First-principles data

HSE predicts that CsCa(N3)3·H2O (P-1) has a calculated E_g of 5.41 eV.
r²SCAN gives HoTa7O19 (P-6c2) an E_form of -3.20 eV/atom.
r²SCAN predicts that copper(I) tetracyanoborate (P-43m, #215) has a V/N of 15.6 Å^3/atom.
r²SCAN predicts that K2CaI4 (Pbam, #55) has a net magnetic moment μ of 0.00 μB/atom.
r²SCAN gives L10 TiGa(2 1 1) an E_surf of 1.79 J m-2.
r²SCAN predicts that Sc5Ru4Pb (P4/mmm) has a crystal density of 7.78 g/cc, an energy above the convex hull of competing phases of -1 meV/atom, an energy of cohesion of 5.39 eV/atom and a total DOS at the Fermi energy of 0.41 per eV per atom.
HSE gives Ba4Mg(CN2)4F2 (I-4) a calculated smallest valence-to-conduction band separation at the same k-point of 5.00 eV.
the RPA on formation and cohesion (on r²SCAN's orbitals) gives Zr2CuSi2 (C2/m, #12) (remark: from hcp Zr) an E_f (RPA) of -0.76 eV/atom.